First-principles data

* Sc6Sn2O (Fm-3m), neutral Sn vacancy, supercell of 36 atoms: DFT (r2SCAN) mean outward shift of the defect site's first shell of neighbours 0.046 Å, largest shift of a host atom 0.091 Å
* Ga5PAs3Sb (Cm), (010) face, 6.0 Å slab: DFT (PBEsol) electron affinity 4.9 eV
* Ti3TaRu2 (P4/mmm): OFR2 density of states within about 0.4 eV of the Fermi level 0.649 states/eV per atom
* Sr2RuPt3Ge4 (P-4m2), neutral Pt interstitial, 30-atom cell: HSE12 density of states within about 0.4 eV of the Fermi level 0.264 states/eV per atom
* Co2ZrSi2 (I4/mmm), Ir substituting for Co, 25% Ir: DFT (r2SCAN) lattice constant a 3.781 Å, lattice constant c 9.703 Å, mean distance from the doped site to its 4 nearest neighbours 2.327 Å, change in volume per atom 4.420 %
* Zr3GeO8 (I-42m), Li substitutional on Ge, 1/4 substitution: HISS calculated widest gap near the Fermi level 3.722 eV, calculated gap between filled and empty levels 0.300 eV, net spin moment of the cell 3 μB, largest spin moment on one atom 0.606 μB
* Rh2CoAl3 (P4/mmm): DFT (PBEsol) lowest optical phonon at the zone centre (negative if imaginary) 125.4 cm⁻¹
* Fe3Ni2 (Pmna), (001) face, 11.3 Å slab: DFT (r2SCAN) work function 4.6 eV
* InAsS3, P substituting for As in a sheet, 1 in 4: vdW-DF3-opt2 (remark: doubtful: it includes the strain energy of another functional's geometry) substitution energy 0.2 eV
* Mo3VS6Se2 (Imm2): GFN1-xTB (tight binding) (remark: doubtful: it relaxed to a cell whose proportions differ from the given one's by over 8%) density of states within about 0.4 eV of the Fermi level 0.637 states/eV per atom
* CsTiTe2 (C2/c): DFT (r2SCAN) (remark: doubtful) electron effective mass 1.77 m_e
* Li2AgInCl6 (R3), neutral Li vacancy (site 1 of 2), 30-atom cell, μ_i = μ_i(pure element): r2SCAN+rVV10 formation energy 4.3 eV
* NiTi2O5 (Cmcm), (001) surface, 9.8 Å film: hybrid DFT (HSE06) mean distance to the nearest neighbour 1.833 Å, distance between the film's outermost nuclei 8.858 Å, shortest distance between two atoms 1.659 Å
* Mo3Cu (Pm-3n): EAM (force field) volume 15 Å³/atom
* IrIn2 (Fm-3m), (110) surface, 8.9 Å film: DFT (r2SCAN) mean distance to the nearest neighbour 2.697 Å, distance between the film's outermost nuclei 6.754 Å, shortest distance between two atoms 2.676 Å
* TaW2S3Se3 (Cm): DFT (LDA) (remark: doubtful: it includes the strain energy of another functional's geometry) formation energy -0.9 eV/atom
* NaLi3Mn2Br4Cl4 (Pm): DFT (PBEsol) bulk modulus 22 GPa
* Hf2ZrIn3, (010) film, ~13 Å thick ({110} of the parent tetragonal lattice), outermost In replaced by Ga: HSEsol+SOC density of states within about 0.2 eV of the Fermi level 0.541 states/eV per atom
* RuO2 (P42/mnm), Re substituting for Ru, 1 in 8: DFT (r2SCAN) mean distance from the doped site to its 6 nearest neighbours 1.935 Å
* Hf2Co3Si4 (P2_1/c): DFT (r2SCAN) lattice constant a 7.200 Å, lattice constant b 6.681 Å, lattice constant c 5.155 Å, density 9.167 g/cm³, mean distance to the nearest neighbour 2.375 Å, β of the conventional cell 109.3 °
* Co2AuSi4 (R-3m), As substituting for Si (10-fold site), 1 in 16: r2SCAN-L (remark: doubtful: it includes the strain energy of another functional's geometry) substitution energy 0.7 eV
* Cu3Ge (Pm-3m): HISS density of states within about 0.2 eV of the Fermi level 0.230 states/eV per atom, mean Fermi velocity 13.39 10⁵ m/s
* RhAl3 (P63/mmc), (0001) surface, 15.5 Å film: hybrid DFT (HSE06) (remark: doubtful: it includes the strain energy of another functional's geometry) surface energy 1.6 J/m2
* AgAl7 (P4/mmm), neutral Al vacancy (site 4 of 4), 32-atom cell, Al-rich growth conditions: DFT (PBEsol) (remark: doubtful) formation energy 0.7 eV